* GeBi₂Te₄ [R-3m, #166], Rh_Ge, 1 out of 4: r2SCAN+rVV10 a-axis lattice constant 4.301 angstrom, c-axis lattice parameter 41.80 angstrom, mean distance between the dopant and its 6 nearest neighbours 2.756 angstrom, relative change in volume per atom -1.922 %